1. CuSbSiTe4 [I-4]: r2SCAN cell volume per atom 34 Å3/atom
2. Sr-Ca-Ag-Zn compound SrCa2Ag2Zn [C2/m]: r2SCAN+D3(BJ) cell volume per atom 26 Å3/atom
3. CaMgO2 [Pmmn]: PBEsol cell volume per atom 12 Å3/atom
4. niobium vanadium cobalt antimonide NbVCo2Sb2 [P-4m2]: PBEsol formation energy per atom -0.3 eV per atom
5. bismuth tin telluride Bi2SnTe [I-42d]: LDA (remark: without LO-TO splitting) highest optical phonon frequency at Γ 127 cm-1
6. SnSi2Ge2 [Cm], pressure: 0.5 GPa: r2SCAN longest center-to-vertex distance in the Si coordination polyhedron 2.594 Å, relative volume variation -0.677 %
7. lithium zinc aluminum selenide LiZn2AlSe4 [I-4]: r2SCAN (remark: without LO-TO splitting) highest optical phonon frequency at Γ 384 cm-1
8. lead silicide Pb5Si3 [Amm2]: HISS cell volume per atom 31 Å3/atom
9. Ti-Mo-Co compound TiMoCo6 [P4/mmm]: PET-OMat-S (machine-learned potential) cell volume per atom 11 Å3/atom
10. strontium lead oxide Sr2PbO4 [I4/mmm]: PBEsol hole effective mass m_h* harmonically averaged over directions 1.424 m0
11. magnesium hafnium zirconium nitride Mg3Hf5ZrN3 [Cm]: HISS DOS within ~0.4 eV of E_F 0.351 states/eV per atom
12. NaGeSb [P63mc], under biaxial strain of +2% in the (0001) plane: r2SCAN lowest ω_opt(Γ) (< 0 if imaginary) 33.46 cm-1
13. Au-Pd-Sn compound AuPdSn [P4/nmm], at the lattice parameters of AuInSn: r2SCAN (remark: doubtful: a control may not isolate what it is meant to, or may not be quite as described) ρλ along the c-axis 13.01 10⁻¹⁶ Ω m²
14. strontium calcium oxide SrCaO2 [P4/mmm]: PET-OMat-S+D3(BJ) (machine-learned potential) average κ_L at room temperature 7.303 W/m-K, κ_ph(300 K) perpendicular to the c axis 7.812 W/m-K, κ_ph ∥ c at room temperature 6.283 W/m-K, mean κ_lat of the monoisotopic crystal at room temperature 7.337 W/m-K
15. zinc tin selenide Zn2SnSe4 [P-42m]: HISS+SOC hole effective mass m_h* harmonically averaged over directions 0.350 m0
16. Pt-Ga-Sn compound Pt10GaSn [P-1]: r2SCAN formation energy per atom -0.2 eV per atom